Computed values

otherwise H-covered Si(110), reaction PH3(g) → PH2* + H* (dissociative adsorption; PH2 goes to the Si atom and H to the Ge atom) at two bonded surface atoms (bare Si and bare Ge), 1.25 nm² cell; r2SCAN+rVV10; transition-state interatomic distance of the P–Si bond made in the reaction: 2.26 Å; transition-state interatomic distance of the H–Ge bond made in the reaction: 1.99 Å; d(P–H) at the TS (bond cleaved): 1.63 Å; lower bound on the imaginary frequency of the transition state: 880 1/cm
stepped (0001̄) surface of 4H-SiC (bilayer step height), all other surface sites capped by H, reaction PH3(g) → PH2* + H* (dissociative adsorption; PH2 goes to the Si atom and H to the C atom) at an atom of a step's edge and the lower terrace's nearest (bare Si and bare C), A = 2.62 nm² per surface cell; r2SCAN+rVV10; transition-state interatomic distance of the P–Si bond made in the reaction: 2.36 Å; transition-state interatomic distance of the H–C bond made in the reaction: 2.34 Å; d(P–H) at the TS (bond cleaved): 1.41 Å; lower bound on the imaginary frequency of the transition state: 507 1/cm
H-covered Si(001)-2×1, strained by +3.0% in its plane, reaction PH3(g) + H* → PH2* + H2(g) (exchange with a surface group; the two bonds swap partners) at a surface Si atom, 2.51 nm² cell; r2SCAN+rVV10; transition-state interatomic distance of the P–Si bond made in the reaction: 2.33 Å; d(H–H) at the TS (bond formed): 1.28 Å; d(P–H) at the TS (bond cleaved): 1.53 Å; d(Si–H) at the TS (bond cleaved): 1.81 Å; lower bound on the imaginary frequency of the transition state: 1370 1/cm
clean Si(001)-2×1 with one As atom at the nearest top-layer site of the same type, not bonded to the site, reaction PH3(g) → PH2* + H* (dissociative adsorption) at the two atoms of one dimer (bare Si and bare Si), A = 2.36 nm² per surface cell; r2SCAN+rVV10; transition-state interatomic distance of the P–Si bond made in the reaction: 2.28 Å; transition-state interatomic distance of the H–Si bond made in the reaction: 2.08 Å; d(P–H) at the TS (bond cleaved): 1.56 Å; lower bound on the imaginary frequency of the transition state: 897 1/cm